DFT results

Crystal & Theory & d_min(Rh–Si), adsorbate Rh to surface Si [Å] & Minimum Rh(ads)-Rh(surf) bond distance [Å] & d_min(C–Si), adsorbate C to surface Si [Å] & Longest intra-adsorbate Rh-C bond length [Å] & Longest C-C bond length in the adsorbate [Å] & C–O bond length in the adsorbate [Å] \\
\hline
Rh(CH2CHCH2)(CO) adsorbed on Si-terminated MnP-type RhSi(011) (axes b < a < c) & rev-vdW-DF2 & 2.32 & 2.77 & 1.95 & 2.30 & 1.49 & 1.16 \\